Calculated properties

crystal & symmetry & system & method & remark & Ca 2p XPS chemical shift vs. Ca on the Ga site (q = -1) [eV] \\
\hline
wurtzite gallium nitride & P63mc & calcium substitutional on gallium adjacent to a phosphorus substitutional on nitrogen, charge +1, atom: Ca with 3 N at 2.22 to 2.25 Å and 1 P at 2.64 Å, part of the defect & PBEsol ΔSCF on r2SCAN geometries & such values missed their lab check, which had only other elements & 1.28 \\